FrLuS2 (space group P63/mmc) by r²SCAN → lattice parameter along the a axis 4.019 Å, c lattice constant 16.35 Å, D$_{calc}$ 6.713 g/cc, average nearest-neighbor distance 2.925 Å
WVS3Se (space group P3m1), +1.5% equibiaxial strain in (0001), other strain components zero by r2SCAN+D3(BJ) (remark: without LO-TO splitting) → highest-frequency Γ mode without LO–TO splitting 427 1/cm
Mg$_{2}$CdHgSSe$_{3}$ (space group Amm2) by LDA+SOC → calculated band gap 0.7 eV
NbMo$_{2}$Si$_{6}$ (space group C222) by PET-OMat-S (machine-learned potential) → lowest optical-branch frequency at the BZ center (negative for an imaginary mode) 174.1 1/cm
AlGa3Sb3As (space group Pm) by SevenNet-l3i5 (machine-learned potential) → bulk modulus K 41 GPa
Mg$_{2}$ZrN$_{2}$ (space group P$\bar{3}$m1), uniaxially strained by -2% along [0001] by HSE06 → density of states within about 0.2 eV of the Fermi energy 0.165 states/eV per atom, energy difference ΔE with respect to the unstrained lattice 4.174 meV atom⁻¹, uniaxial normal stress (compression negative) -4.922 GPa
NaMg$_{2}$Cd$_{2}$P$_{3}$ (space group R$\bar{3}$m) by r²SCAN → calculated smallest direct gap 1.126 eV
YCu$_{4}$Zn$_{2}$ (space group I4/mmm) by r2SCAN+SOC → density of states within about 0.2 eV of the Fermi energy 0.452 states/eV per atom
MgBe$_{3}$S$_{2}$Te$_{2}$ (space group R3m) by r²SCAN → D$_{calc}$ 3.722 g/cc, average nearest-neighbor distance 2.259 Å, lattice parameter along the a axis 3.843 Å, c lattice constant 38.79 Å, mean distance between the beryllium site and the 4 closest atoms 2.300 Å
Hf3VN4 (space group Pmmm) by HSE06 → V/N 11 Å^3/atom
NiCuIn$_{4}$ (space group P4/mmm) by LAK → formation energy -0.1 eV per atom
WNi2 (space group P6/mmm) by EAM (force field) → V/N 13 Å^3/atom
HfNi$_{6}$Al (space group P$\bar{6}$m2) by r2SCAN+rVV10 → V/N 12 Å^3/atom
Mg$_{3}$BeSTe$_{3}$ (space group R3m) by PBEsol → bulk modulus K 46 GPa
Si$_{3}$Ge$_{5}$ (space group P$\bar{4}$3m) by Tersoff (force field) → V/N 22 Å^3/atom
TaPdIn (space group Cmcm) by PBEsol (remark: without LO-TO splitting) → highest-frequency Γ mode without LO–TO splitting 201 1/cm
FeNiAl2 (space group P4/mmm) by r²SCAN → density of states within about 0.2 eV of the Fermi energy 0.470 states/eV per atom, average electron speed at the Fermi level 3.456 10⁵ m/s
rock-salt KF, -0.8% (111) biaxial strain by DD-RSH-CAM → calculated band gap 12.5 eV; vs measured: unstrained KF (Fm-3m): band gap 10.9 eV
MgZn$_{3}$O$_{4}$ (space group Cmmm), uniaxially strained by -1.2% along [100] by PBEsol on HSE06 bands + SOC → isotropic average of the electron mobility at room temperature 299.3 cm² V⁻¹ s⁻¹, μ$_{e}$ along the stress axis at room temperature 303.8 cm² V⁻¹ s⁻¹, mean electron mobility transverse to the applied stress at room temperature 297.1 cm² V⁻¹ s⁻¹
TaNb5 (space group Cmmm) by HISS → bulk modulus K 192 GPa
Be$_{3}$Cd$_{3}$SeTe$_{5}$ (space group P3m1) by HSE12 → calculated smallest direct gap 1.825 eV
BeZnS$_{2}$ (space group P3m1) by PBEsol on HSE06 bands + SOC → isotropic average of the electron mobility at room temperature 73.01 cm² V⁻¹ s⁻¹, μ$_{e}$ in the basal plane at room temperature 77.41 cm² V⁻¹ s⁻¹, μ$_{e}$ along c at room temperature 64.19 cm² V⁻¹ s⁻¹, μ$_{e}$ along the stress axis at room temperature 77.41 cm² V⁻¹ s⁻¹, mean electron mobility transverse to the applied stress at room temperature 70.80 cm² V⁻¹ s⁻¹, directionally averaged hole mobility at room temperature 49.09 cm² V⁻¹ s⁻¹
MgScGaO$_{4}$ (space group Imma) by LDA (remark: doubtful: it includes the strain energy of another functional's geometry) → formation energy -3.1 eV per atom
KCaBr$_{3}$ (space group Cmcm), -2.25% (001) biaxial strain by WC (remark: without LO-TO splitting) → highest-frequency Γ mode without LO–TO splitting 224 1/cm